Simulation summary

When Zr5TiIr6 in C2/m is calculated with r2SCAN meta-GGA, the Zr-4d N(EF) per eV per Zr atom is 0.32, the Ti-3d N(EF) per eV per Ti atom is 0.34 and the Ir-5d N(EF) per eV per Ir atom is 0.17.

We ran r2SCAN meta-GGA on trigonal Ti3NbAu2C2 in P3m1, No. 156 and found that its Ti-3d N(EF) per eV per Ti atom is 1.19, its Nb-4d N(EF) per eV per Nb atom is 0.72, its Au-5d N(EF) per eV per Au atom is 0.13 and its C-2p N(EF) per eV per C atom is 0.10.

When FeCo2Zn in P4/mmm is calculated with r2SCAN meta-GGA, the Fe-3d N(EF) per eV per Fe atom is 0.12, the Co-3d N(EF) per eV per Co atom is 0.61 and the Zn-3d N(EF) per eV per Zn atom is 0.023.

When AgBiCuO4 in Imma is calculated with r2SCAN+U, the Ag-4d N(EF) per eV per Ag atom is 0.26, the Bi-6s N(EF) per eV per Bi atom is 0.002, the Bi-6p N(EF) per eV per Bi atom is 0.001, the Cu-3d N(EF) per eV per Cu atom is 0.013 and the O-2p N(EF) per eV per O atom is 0.052.

We ran r2SCAN+U on monoclinic Ca2FeIrO6 in C2/m, No. 12 and found that its Ca-3d N(EF) per eV per Ca atom is 0.030, its Fe-3d N(EF) per eV per Fe atom is 0.17, its Ir-5d N(EF) per eV per Ir atom is 1.32 and its O-2p N(EF) per eV per O atom is 0.16.

When cubic YIr4In in F-43m, No. 216 is calculated with r2SCAN meta-GGA, the Y-4d N(EF) per eV per Y atom is 0.45, the Ir-5d N(EF) per eV per Ir atom is 1.20, the In-5s N(EF) per eV per In atom is 0.15 and the In-5p N(EF) per eV per In atom is 0.14.

When orthorhombic Fe5Ni6Cu in Cmmm, No. 65 is calculated with r2SCAN meta-GGA, the Fe-3d N(EF) per eV per Fe atom is 0.59, the Ni-3d N(EF) per eV per Ni atom is 0.39 and the Cu-3d N(EF) per eV per Cu atom is 0.20.

When Mn2Co21B6 in Fm-3m is calculated with r2SCAN meta-GGA, the Mn-3d N(EF) per eV per Mn atom is 0.39, the Co-3d N(EF) per eV per Co atom is 1.01 and the B-2p N(EF) per eV per B atom is 0.27.

When Y3NiCu3 in C2/m is calculated with r2SCAN meta-GGA, the Y-4d N(EF) per eV per Y atom is 0.86, the Ni-3d N(EF) per eV per Ni atom is 0.33 and the Cu-3d N(EF) per eV per Cu atom is 0.072.

When tetragonal Sr5Cu2In in I4/mcm, No. 140 is calculated with r2SCAN meta-GGA, the Sr-4d N(EF) per eV per Sr atom is 0.54, the Cu-3d N(EF) per eV per Cu atom is 0.041, the In-5s N(EF) per eV per In atom is 0.017 and the In-5p N(EF) per eV per In atom is 0.96.

When YZr3N4 in Pm-3m is calculated with r2SCAN meta-GGA, the Y-4d N(EF) per eV per Y atom is 0.25, the Zr-4d N(EF) per eV per Zr atom is 0.51 and the N-2p N(EF) per eV per N atom is 0.096.

When orthorhombic Sc6Fe2Ir in Immm, No. 71 is calculated with r2SCAN meta-GGA, the Sc-3d N(EF) per eV per Sc atom is 0.80, the Fe-3d N(EF) per eV per Fe atom is 0.63 and the Ir-5d N(EF) per eV per Ir atom is 0.13.